AuAl2 (Fm-3m), N trapped at a vacancy of Au, N next to 4 Al
functional: r2SCAN meta-GGA
remark: not checked against measurements
binding energy of interstitial N to the vacancy (positive if they attract, without zero-point energy): 2.46 eV
binding energy of interstitial N to the vacancy (positive if they attract, with zero-point energy): 2.46 eV